First-principles data

DFT (PBEsol) gives Pb4Sn3S6Se (Cm) (+2% uniaxial strain along [010]) an energy difference ΔE with respect to the unstrained lattice of 1.800 meV/atom and a stress along the uniaxial loading direction (positive for tension) of 1.227 GPa.
PET-OMAD-S (machine-learned potential) gives vanadia (Pbam) (+3% shear strain between [010] and [001]) an energy difference ΔE with respect to the unstrained lattice of 1.301 meV/atom and a τ_shear of 0.981 GPa.
MACE-MPA-0 (machine-learned potential) predicts that Sn3Ge2Si (P3m1) (+1.5% biaxial strain in the (0001) plane) has an energy difference ΔE with respect to the unstrained lattice of 3.146 meV/atom and a mean in-plane normal stress in the tension-positive convention of 1.150 GPa.
MACE-MPA-0 (machine-learned potential) gives Sr6AgIn (I4/mmm) (+0.75% uniaxial strain along [110]) an energy difference ΔE with respect to the unstrained lattice of 0.202 meV/atom and a stress along the uniaxial loading direction (positive for tension) of 0.193 GPa.
SevenNet-l3i5 (machine-learned potential) gives MgHg5Te6 (P3m1) (+1% uniaxial strain along [11-20]) an energy difference ΔE with respect to the unstrained lattice of 0.335 meV/atom and a stress along the uniaxial loading direction (positive for tension) of 0.290 GPa.
PET-OMat-S (machine-learned potential) predicts that rock-salt CoO (Fm-3m) (-0.8% biaxial strain in the (110) plane) (remark: not the ground state) has an energy difference ΔE with respect to the unstrained lattice of 0.977 meV/atom and a mean in-plane normal stress in the tension-positive convention of -2.057 GPa.
MEAM (force field) gives Co3Ni2 (P4/mmm) (+1.5% biaxial strain in the (110) plane) an energy difference ΔE with respect to the unstrained lattice of 4.219 meV/atom and a mean in-plane normal stress in the tension-positive convention of 4.017 GPa.
PET-OMat-S+D3(BJ) (machine-learned potential) predicts that Ca2MnSbO6 (C2/m) (+3.6% shear strain between [001] and [010]) (remark: not the ground state) has an energy difference ΔE with respect to the unstrained lattice of 3.608 meV/atom and a τ_shear of 2.606 GPa.
DFT-LDA predicts that wurtzite indium(III) antimonide (+2.4% uniaxial strain along [0001], other dimensions held) has an energy difference ΔE with respect to the unstrained lattice of 4.523 meV/atom and a stress along the uniaxial loading direction (positive for tension) of 2.152 GPa.
rev-vdW-DF2 gives SnGe2SSe5 (Cm) (+1.6% biaxial strain in the (001) plane) an energy difference ΔE with respect to the unstrained lattice of 4.620 meV/atom and a mean in-plane normal stress in the tension-positive convention of 1.924 GPa.
PET-OMAD-S (machine-learned potential) gives Sc2Au2Zn3 (C2/m) (+1.2% biaxial strain in the (100) plane) an energy difference ΔE with respect to the unstrained lattice of 2.141 meV/atom and a mean in-plane normal stress in the tension-positive convention of 1.652 GPa.
MACE-MPA-0 (machine-learned potential) gives PdAgCuO4 (Imma) (-1% biaxial strain in the (001) plane) an energy difference ΔE with respect to the unstrained lattice of 0.768 meV/atom and a mean in-plane normal stress in the tension-positive convention of -1.001 GPa.
MACE-MPA-0 (machine-learned potential) gives Nb4W2CoNi (R-3m) (+2% biaxial strain in the (0001) plane) an energy difference ΔE with respect to the unstrained lattice of 11.38 meV/atom and a mean in-plane normal stress in the tension-positive convention of 5.673 GPa.
BEEF-vdW gives Zr2SnSSe5 (Cm) (+1.6% biaxial strain in the (001) plane, other dimensions held) an energy difference ΔE with respect to the unstrained lattice of 3.789 meV/atom and a mean in-plane normal stress in the tension-positive convention of 1.307 GPa.
PET-OMat-S (machine-learned potential) gives Ir3Fe3Cu2 (Cmmm) (-3.6% biaxial strain in the (001) plane) an energy difference ΔE with respect to the unstrained lattice of 32.01 meV/atom and a mean in-plane normal stress in the tension-positive convention of -11.23 GPa.
SevenNet-0 (machine-learned potential) predicts that TaNi7 (Fm-3m) (+1.5% uniaxial strain along [110]) has an energy difference ΔE with respect to the unstrained lattice of 1.266 meV/atom and a stress along the uniaxial loading direction (positive for tension) of 2.254 GPa.